Ti2CuAl3 [Cm], +0.75% biaxial strain in the (010) plane
functional: DFT-r2SCAN
cell parameter a: 9.107 Å
lattice parameter b: 3.797 Å
c-axis length: 5.639 Å
density: 4.374 g/cm3
mean nearest-neighbour distance: 2.684 Å
minimum first-shell distance around Ti: 2.694 Å

orthorhombic InCuO [Pma2]
functional: optB88-vdW
remark: doubtful: it relaxed to a cell whose proportions differ from the given one's by over 8%
theoretical band-gap energy: 0.00 eV

zinc-blende ZnTe, +1.2% (001) biaxial strain
functional: PBEsol+D3
hole effective mass (harmonic mean over directions): 0.153 mₑ
measured: unstrained ZnTe (zincblende, F-43m): hole mass 0.65 m_e (300 K)

hexagonal ordered Ba$_{0.5}$Sr$_{0.5}$ZrS$_3$ [P$\bar{6}$m2], at a pressure of 4 GPa
functional: DFT-PBE
cell parameter a: 6.660 Å
c-axis length: 6.096 Å
density: 4.253 g/cm3
mean nearest-neighbour distance: 2.694 Å
minimum first-shell distance around S: 2.534 Å
distance from sulfur to the furthest atom in its first coordination sphere: 2.536 Å

monoclinic PtCoNi$_2$Si$_4$ [Pm]
functional: DFT-PBE
density of states N(E) averaged over approximately E$_F$ ± 0.2 eV: 0.283 states/eV per atom

hexagonal ordered Pt$_2$Ge$_{0.5}$Si$_{0.5}$ [P$\bar{6}$m2]
functional: DFT-PBE
heat of formation: -0.32 eV atom⁻¹

orthorhombic Cd$_3$F$_2$Br$_2$Cl$_2$ [Fmmm], uniaxial strain ∥ [001]: -1%
functional: HSE06@PBE
theoretical smallest direct gap: 3.336 eV

trigonal YSc$_2$N$_3$ [P$\bar{3}$m1]
functional: PET-OMAD-S+D3(BJ) (machine-learned potential)
volume: 11.9 Å3/atom

GaAl3P3As [R3m], +1% uniaxial strain along [0001]
functional: DFT (LDA)
conduction-band effective mass: 0.34 mₑ

HfSi2O6 [C222], on the lattice of GeSi2O6
functional: DFT-PBEsol
theoretical band-gap energy: 4.39 eV

orthorhombic silicon(IV) oxide [Ima2], +1.5% (100) biaxial strain
functional: HSE06@PBE
theoretical band-gap energy: 7.42 eV
measured: unstrained SiO2 (phase not stated): band gap 9.0 eV (indirect)

rhombohedral Cd$_4$SnSe$_4$Te [R3m]
functional: DFT-PBE
density of states N(E) averaged over approximately E$_F$ ± 0.2 eV: 0.143 states/eV per atom